Calculated properties

At the r²SCAN level, ordered TiGa0.5Al0.5 in P4/mmm shows a mean atomic volume of 16 Å³/atom.
According to PBE, Li3AsTe4 in I-42m (on the lattice of Li3PTe4) has a ⟨dNN⟩ of 2.660 Å and a mean As-site bond distance (CN = 4) of 2.609 Å.
At the SevenNet-0 (machine-learned potential) level, Ti4Ga2CN in P-3m1 (remark: without LO-TO splitting) shows a highest Γ-point phonon frequency of 560 cm-1.
At the PET-MAD-S 1.6 (machine-learned potential) level, W2MoV3Si3 in I4mm shows an E_f of -0.2 eV per atom.
At the Tersoff (force field) level, SiC2 in P-3m1 (-1% biaxial strain in the (0001) plane) shows an E(ε) − E(0) of 69.81 meV per atom and a mean biaxial stress (tension positive) of -106.1 GPa.
According to r²SCAN, YSbO4 in I41/amd has a conduction-band effective mass of 0.43 m₀.
According to PBEsol, CuCo in Pmm2 has a mean atomic volume of 11 Å³/atom.
According to PBEsol, In2Sc4YN7 in Cm (+1.2% uniaxial strain along [010]) has a mh* (harmonic average over directions) of 0.457 m₀, an E(ε) − E(0) of 1.682 meV per atom and a longitudinal stress in uniaxial tension (+) or compression (−) of 3.864 GPa.
According to MACE-MPA-0 (machine-learned potential), Mg2MnS3 in I-4m2 has a bulk modulus K of 53 GPa.
At the PBEsol level, NbBiSr2O6 in Pmm2 (on the lattice of Ba2BiNbO6) (remark: doubtful) shows a conduction-band effective mass of 2.05 m₀.
At the PBE level, ordered W0.5Mo0.5S2 in Cm (-3.6% biaxial strain in the (100) plane, other dimensions held) shows a mh* (harmonic average over directions) of 0.845 m₀.
As measured, NiKF3 (Pm-3m) has a band gap of 6.2 eV (cubic perovskite, approximate value). At the HSEsol level, perovskite NiKF3 shows a calculated band gap of 6.0 eV.